crystal, symmetry, case, functional, work function Φ [eV]
CuSb, P63/mmc, (10-10) surface, PBEsol, 4.43